| Compound | Symmetry | System | Method | Remark | Result |
|---|---|---|---|---|---|
| YWN3 | P21/m | (100) surface, ending in N over Y, from the bulk band edges | HSE06 | - | E_vac − E_VBM 5.51 eV |
| monoclinic ZrO2 | P21/c | Al on Zr's site next to Sc on Zr's site | HSE06 | the host may rearrange around Al_Zr–Sc_Zr(0); shallow levels aren't counted | max. stable charge state 0 e |
| Ag6W3O8(TeO3)4 | C2/c | Nb on W's site, site 8f at 0.16 0.31 0.34 | r2SCAN with HSE06 band edges | further charges may be stable | no-phonon line energy for electron trapping by the defect in charge state 0 2.87 eV; lattice relaxation energy for electron capture by the 0 charge state 0.70 eV; average phonon energy ⟨ħω⟩ for electron trapping at a defect of charge 0 58 meV; classical CC-diagram barrier to nonradiative electron trapping by a defect of charge 0 1.69 eV; PL band maximum ħω_max for radiative capture of a CBM electron in charge state 0 2.17 eV; FWHM at 300 K of the luminescence from electron capture by a centre of charge 0 0.53 eV |
| triclinic CaSi2O5 | - | interstitial H atom | r2SCAN with HSE06 band edges | - | transition level (+1/-1) above Ev 4.47 eV; transition level (+1/-1) below Ec 2.47 eV |
| calcium iridium germanide (CaIrGe3) | I4mm, #107 | (001) face, terminated by a half layer of Ge, with Ca beneath | r²SCAN | - | electron work function 3.82 eV |
| Ca2TiSnSi2O10 | P-1, #2 | Li-on-Ca substitution | r2SCAN with HSE06 band edges | - | no-phonon line energy for electron trapping by the defect in charge state 0 3.53 eV; lattice relaxation energy for electron capture by the 0 charge state 1.50 eV; average phonon energy ⟨ħω⟩ for electron trapping at a defect of charge 0 62 meV; Huang–Rhys factor (lower bound) for electron capture in the 0 charge state 24.1; classical CC-diagram barrier to nonradiative electron trapping by a defect of charge 0 0.69 eV; PL band maximum ħω_max for radiative capture of a CBM electron in charge state 0 2.04 eV |
| hexagonal YGaO3 | P6_3cm, #185 | - | r²SCAN | - | E_f -2.99 eV per atom |
| Cs3ZnH5 | I4/mcm | In on Zn's site, in equilibrium with the phases into which the crystal would decompose | r2SCAN with HSE06 band edges | further charges may be stable | defect formation energy at the valence band maximum (q = +1) -0.70 eV; defect formation energy at the valence band maximum (q = 0) 2.00 eV; defect formation energy at the valence band maximum (q = -1) 4.64 eV |
| Mg2GaSbN4 | Pmn2_1, #31 | Ga vacancy | r2SCAN with HSE06 band edges | further charges may be stable | emission FWHM at 300 K for hole capture in charge state -1 0.42 eV |
| SrSeO4 | P2_1/c, #14 | neutral Se vacancy, Se-rich conditions | r²SCAN | - | ΔM_tot 0.0 μB |
| Mg3Te2Se | Cc | (010) surface, ending in Mg over MgTeSe | r2SCAN+rVV10 | - | E_surf 0.53 J/m^2 |
| potassium titanium oxide (K2TiO3) | Cmcm, #63 | Cr-on-Ti substitution | DD-RSH-CAM | - | double acceptor level (-1/-2) above Ev 6.53 eV; double acceptor level (-1/-2) below Ec 0.92 eV |
| cubic Cs2AgBiBr6 | - | (100) face, terminated by a half layer of Cs2Br2, with AgBiBr4 beneath | r2SCAN+rVV10 | - | shift of the outer Cs atoms toward the vacuum, relative to the slab midplane -0.46 Å; shift of the outer Br atoms toward the vacuum, relative to the slab midplane 0.10 Å |
| ordered Mg0.4Cd0.6Se | I-4m2, #119 | Al-on-Mg substitution, in the growth environment that most promotes this defect | r2SCAN+rVV10 with HSE06 band edges | - | formation energy for EF in the middle of the band gap -0.54 eV |
| tantalum antimonide (Ta5Sb4) | I4/m, #87 | (310) face, terminated by Sb (out of TaSb), with Ta, Sb, Ta (out of TaSb) and Ta beneath | r²SCAN | - | electron work function 4.56 eV |
| magnesium vanadium oxide (MgVO3) | Cmcm, #63 | - | r2SCAN+U | - | E_f -2.75 eV per atom |
| tetragonal BaTiO3 | - | Fe-on-Ba substitution | r2SCAN with HSE06 band edges | By its imaginary polar vibration the perfect crystal would distort at 0 K, and these numbers are for the undistorted form | zero-phonon line energy E_ZPL for capture of a hole by the defect with charge 0 2.20 eV; Franck–Condon relaxation energy on hole trapping by the 0 charge state 1.69 eV; avg. phonon energy (h⁺ capture at q = 0) 40 meV; S (Huang–Rhys, lower bound) for h⁺ capture at q = 0 42.0; classical activation energy for non-radiative capture of a hole by the defect with charge 0 0.04 eV |
| A-type La2O3 | - | (0001) face, O-terminated, with La beneath | r²SCAN | - | mean of the two principal surface stresses (tension positive) 3.1 N/m |
| Zr0.857Mo0.143S2 | P-3m1 | random alloy | r2SCAN+rVV10 | - | mean abs. μ_spin in Mo spheres 0.81 μB |
| Gd2Si2O7 | Pnma | (210) surface, ending in O over O | r²SCAN | - | E_surf 1.14 J/m^2 |
| ordered Hf0.5Zr0.5O2 | Pc, #7 | La-on-Hf substitution next to a La-on-Hf substitution, ordered alloy structure | HSE06 | the host may rearrange around La_Hf–La_Hf(0); La_Hf–La_Hf can rearrange into a lower defect | metastable donor level (+1/0) above Ev 0.53 eV; metastable donor level (+1/0) below Ec 5.05 eV; metastable acceptor level (0/-1) above Ev 1.36 eV; metastable acceptor level (0/-1) below Ec 4.22 eV |
| Ag2GeTe3 | Cmc2_1, #36 | (110) face, GeTe2-terminated, with Ag beneath, from the bulk band edges | r2SCAN+rVV10 | - | EA 4.77 eV |
| cobalt carbide (Co2C) | Pnnm, #58 | (010) face, Co-terminated, with C beneath | r²SCAN | - | E_surf 2.37 J/m^2 |
| Ti3TaO8 | P2 | (001) surface, ending in 2 O over Ti, Ti, 2 O, 2 O and Ta, from the bulk band edges | r²SCAN | - | EA 4.06 eV |